| formula | symmetry | system | theory | remark | result |
|---|---|---|---|---|---|
| BN in the cubic F-43m structure with 1.56% of the B atoms replaced by Ge (1.3×10²¹ cm⁻³) | - | periodically repeated neutral dopants, lattice constants fixed at the undoped r2SCAN values, no SOC | r2SCAN meta-GGA | not checked against measurements | Fermi level above the conduction band edge (undoped host with as many electrons in rigid bands) 0.480 eV; density of states at the Fermi level (undoped host with as many electrons in rigid bands) 4.4e+21 per eV per cm³ |
| Ga2O3 with an amorphous structure | - | Ga atom (bonded to 4 O at 1.81 to 1.88 Å), quenched structure 6, no defects | HSE06 on r2SCAN geometries | such values missed their lab check; a learned potential made the glass | quadrupole coupling C_Q of ⁷¹Ga 14.1 MHz |
| layered hexagonal (held flat) GaN with Gd on 33.3% of the cation sites | - | clamped to the wurtzite phase's (0001) plane at +1% biaxial strain, one quasi-random Ga32Gd16N48 cell | DFT-LDA | the same calculation in HSE06 missed its lab check; 4f levels left out | theoretical band gap (counting any defect levels) 1.3 eV |
| germanium-doped Hf0.75Zr0.25O2 in the polar Pca2_1 phase, Ge on 6.25% of cation sites | - | zero external stress, single Hf23Zr7Ge2O64 SQS cell, concerted ferroelectric switching by O migration across the cation layers via Pbcm | DFT (PBEsol) | the same calculation in r2SCAN+rVV10 missed its lab check; real films switch at far lower fields | intrinsic coercive field from the path's steepest slope (forward) 18.1 MV/cm; intrinsic coercive field from the path's steepest slope (backward) 18.1 MV/cm |
| amorphous 4:2:3 indium-gallium-zinc oxide | - | In atom (with a share of the trapped electrons; neighbours O at 2.15, 2.16 and 2.20 Å; nearest metal In at 2.88 Å; 2.01 Å from the defect) at an O vacancy with one H 2.8 Å away (charge -1; as H on metal; the missing O was bonded to 3 In; the metals nearest to the vacant site are In at 1.9 Å, In at 2.0 Å, In at 2.5 Å, In at 3.1 Å and In at 3.2 Å) | r2SCAN meta-GGA | a learned potential made the glass; metals trap two of the electrons, and in HSE06 such forms are almost never as stable as charge +1 | gain of s electrons in the atom's sphere (relative to the same atom without the defect) 0.14 |
| F-covered bixbyite In2O3(111) with 3.4 F atoms per nm² | - | ligand transfer F* + SnCl4 → Cl* + SnFCl3, which hands Cl to a top In atom (originally bonded to 3 O and 3 F), A = 1.78 nm² per surface cell | RPBE//r2SCAN+rVV10 | not checked against measurements | reaction energy (from the separated reactants to the separated products) 0.12 eV; reaction energy (from the separated reactants to the adsorbed products, before desorption) 0.20 eV; desorption energy of the gaseous product -0.09 eV |
| Ru(0001) with 4.0×10¹⁴ I/cm² on its terrace | - | etch step *RuI + *I → RuI2(g) (the Ru is an adatom, and takes I from the terrace), A = 1.01 nm² per surface cell | transition-state theory on RPBE//r2SCAN+rVV10 | not checked against measurements; its electronic state is in doubt; the products lie above the transition state | log10 of the rate constant of crossing the barrier in s⁻¹ (25 °C) 8.6; log10 of the rate constant of crossing the barrier in s⁻¹ (250 °C) 10.3; log10 of the rate constant of crossing the barrier in s⁻¹ (600 °C) 11.1 |
| HfZrO4 | Pc | W on Hf's site next to interstitial H, net spin 2 μB at charge +1 and 1 μB at charge 0, in a metastable form at charge +1 | HISS | a lower electronic state was found; one vibration describes it poorly; such barriers missed their lab check, and real ones can be far lower | classical capture barrier from the configuration-coordinate curves (electron capture at charge +1) 0.01 eV; Marcus capture barrier (electron capture at charge +1) 0.07 eV |
| H-covered 4H-SiC(000-1) with bilayer steps, apart from the reacting sites | - | reaction H(g) + CH3* → CH4(g) (abstraction by a radical) at a surface Si atom at a step's edge, co-adsorbed H on an adjacent Si, slab supercell with 2.62 nm² surface area per side | transition-state theory on RPBE//r2SCAN+rVV10 | r2SCAN+rVV10 missed its lab check on barriers | log10 of the rate of crossing the barrier in s⁻¹ (from the gas at 1 Torr, per free site, 1100 °C) 2.8; log10 of the rate of crossing the barrier in s⁻¹ (from the gas at 1 Torr, per free site, 1350 °C) 3.3; log10 of the rate of crossing the barrier in s⁻¹ (from the gas at 1 Torr, per free site, 1600 °C) 3.6 |
| zinc-blende GaAs | F-43m | Au on Ga's site, charge 0, spin 1, about C3v symmetry, nucleus: Ga with 4 As at 2.45 to 2.47 Å, 3.99 Å from the atom with the most spin, mean of 6 alike | r2SCAN on HSE06 geometries | the ground state is unsure; sensitive to the k-mesh; the isotropic part lacks core polarization; in a test radical the isotropic part was over 25% off the all-electron value | isotropic ⁶⁹Ga hyperfine coupling a -2.37 MHz; axial ⁶⁹Ga hyperfine coupling b (A∥ = a + 2b) 2.63 MHz |
| bare Cu(111) slab | - | surface Cu atom (bonded to 9 Cu, and to S of the adsorbate; level with the adsorbate-free surface's top heavy atom) beside intact adsorbed SF4, at a coverage of 1.14/nm² | r2SCAN on r2SCAN+rVV10 geometries | - | Bader charge of Cu (ground state) 0.04 e; Bader charge of Cu (with the core hole, counting its charge) 0.52 e |
| a shorted capacitor of tetragonal (P4mm) PbZr0.5Ti0.5O3 (001) between Cu(001) electrodes | - | 16 cation planes thick, ending in (Zr,Ti)O2 below and PbO above, ordered alloy, fcc Cu strained to fit the film, single domain, polarized toward the top interface, planes counted from the interface that the polarization points away from | r2SCAN+rVV10 | not checked against measurements | out-of-plane polar cation-anion offset in cation plane 7 0.35 Å; out-of-plane polar cation-anion offset in cation plane 8 0.47 Å; out-of-plane polar cation-anion offset in cation plane 9 0.35 Å; out-of-plane polar cation-anion offset in cation plane 10 0.47 Å; out-of-plane polar cation-anion offset in cation plane 11 0.35 Å; out-of-plane polar cation-anion offset in cation plane 12 0.46 Å |
| bare Al(111) | - | Si atom (bonded to 4 O) of intact adsorbed Si(OEt)4, coverage 0.91 per nm² | r2SCAN ΔSCF on r2SCAN+rVV10 geometries | not checked against measurements | initial-state part of the Si 2p3/2 shift (relative to Si bonded to 4 O in gaseous Si(OEt)4, after adding the adsorbate-free surface's work function) 2.03 eV |
| intact Ga-O bond near the interface of amorphous SiO2 on (-201) β-Ga2O3 | - | 0.0 Å into the β-Ga2O3 from interface 1, total charge 0, reaction: Ga-O + HF → Ga-F + H-O | HISS | one path at one site in one model; a route with other bond changes is lower; may include a change elsewhere in the stack; not checked against measurements | energy of the transition state relative to the neutral site alone and HF in the gas 1.55 eV |
| hydroxylated hexagonal La2O3(0001) with 10.0 × 10¹⁴ OH per cm² | - | band of the bend of OH bonded to two La (mixed with the bend of OH bonded to three La; one mode per cell) at the reacting site after the step O-H* + HfCl4 → O-HfCl3* + HCl, A_cell = 1.2 nm² | r2SCAN+rVV10 | not checked against measurements; one of several forms of this termination; the product may have lower forms; less sure, as it couples to atoms that were held | infrared intensity (per cell, field normal to the surface) 1.8 km/mol |
| adsorbate-free Ir(111) surface | - | ordered monolayer of the alcohol C4H10O (R-OH → RO* + ½ H2, R = butyl) | r2SCAN+rVV10 on rev-vdW-DF2 geometries | not checked against measurements; a thicker slab probably binds a little more strongly; a small difference, which magnifies errors | reaction energy per added molecule (on going from 3.93 to 4.49 per nm², negative if favourable) -0.3 eV; reaction energy per added molecule (on going from 4.49 to 5.24 per nm², negative if favourable) -0.4 eV |
| the reaction Si2H6* → SiH3SiH2* + H* on Si-terminated TaSi2(10-12) precovered with 15.7 F per nm² | - | 1.53 nm² cell | r2SCAN+rVV10//rev-vdW-DF2 | the same calculation in rev-vdW-DF2 missed its lab check on clean surfaces' barriers; the layer has a lower arrangement that the search missed; the surface itself rearranges; counts from the reactant's rearranged layer; the search may have missed a lower arrangement of the layer; may include a further rebuilding of the surface; it binds differently on the clean surface; the clean surface's value is doubtful | energy of the transition state less that on the clean surface, both relative to the gas 1.68 eV |
| (101) surface of α-cristobalite SiO2 with a single-silanol density of 4.9 nm⁻² | - | C atom (in C4H11O2Si; bonded to 3 H and C; one of 2 alike) of the adsorbed product of the step O-Si(OEt)3* → O-SiH(OEt)2* + MeCH=O (earlier: Si(OEt)4 binds at O-H and loses OEt as EtOH), at a coverage of 0.61/nm² | PBEsol ΔSCF on r2SCAN+rVV10 geometries | not checked against measurements; the product may have lower forms | core-level C 1s binding-energy shift (relative to C bonded to 3 H and C in gaseous Si(OEt)4) 0.10 eV |
| reaction Ti(CH3)2Cp2* + H* → Ti(CH3)Cp2* + CH4* on N/Ti-terminated TiN(100) | - | - | optB88-vdW//rev-vdW-DF2 | the same calculation in rev-vdW-DF2 missed its lab check | activation barrier from the separately adsorbed reactants 1.00 eV |
| zinc-blende Ge0.5Si0.5 | - | Ir_Ge, ordered cell, neutral defect with 1 unpaired spin, defect density 1e20 cm⁻³ | PBEsol (partly with r2SCAN force constants) + T-matrix and Boltzmann transport | the same calculation in r2SCAN missed its lab check; leaves out scattering by the defect's spin or reorientation; from a small supercell, whose images affect the defect strongly; the real, disordered material conducts heat much less well | lattice thermal conductivity at 300 K (with only the defect's mass change) 45.1 W/(m K); lattice thermal conductivity at 300 K (with only the defect's force-constant change) 38.9 W/(m K) |
| monoclinic ZrO2 | - | Ga_Zr-Ge_Zr complex, lowest-energy structure taken separately for each charge | HSE06 hybrid DFT | not checked against measurements | change in formation energy at a hydrostatic volume change of -1.5% (charge -3, Fermi level at the valence band top) 164 meV; change in formation energy at a hydrostatic volume change of +1.5% (charge -3, Fermi level at the valence band top) -112 meV; change in formation energy at -2% biaxial strain in the (001) plane (charge -3, Fermi level at the valence band top) 280 meV; change in formation energy at +2% biaxial strain in the (001) plane (charge -3, Fermi level at the valence band top) -274 meV; change in formation energy at -1% strain under uniaxial stress along [100] (charge -3, Fermi level at the valence band top) 130 meV; change in formation energy at +1% strain under uniaxial stress along [100] (charge -3, Fermi level at the valence band top) -129 meV |
| surface step WO(OH)Cl2* + H* → WOCl2* + H2O* on the (110) face of tungsten | - | - | optB88-vdW//rev-vdW-DF2 | this method puts whole depositions too far uphill | reaction energy (each species adsorbed separately) 1.24 eV |
| α-GaN | - | Mo_i, charge +3, spin 3/2, about Cs symmetry, nucleus: Ga with 4 N at 1.82 to 2.21 Å, 1 Mo at 2.48 Å and 1 Ga at 2.62 Å, 2.48 Å from the atom with the most spin | PBEsol on HSE06 geometries | - | quadrupole coupling eQVzz/h of ⁶⁹Ga -58.3 MHz; net spin on the atom (in its Voronoi cell) 0.054 electrons |
| β-Si3N4(0001) with 6.0 NH2 and 6.0 NH per nm² | - | N atom (in a molecule with no bond to the surface; bonded to 2 C and W; one of 2 alike) of intact adsorbed W(NtBu)2(NMe2)2, coverage 0.67 per nm² | HSE06 ΔSCF on r2SCAN+rVV10 geometries | not checked against measurements | core-level N 1s binding-energy shift (relative to N bonded to 2 C and W in gaseous W(NtBu)2(NMe2)2) -0.74 eV |